First-principles data

Formula	Symmetry	System	Functional	Result
N3 Nb2 Ta4	Cm, No. 8	(001) plane strained biaxially by +2%	DFT (PBEsol)	computed band gap 0.0 eV
YSc3AlN5	Cm	+1% biaxial strain in the (010) plane	DFT (PBEsol)	computed smallest valence-to-conduction band gap at the same k-point 0.868 eV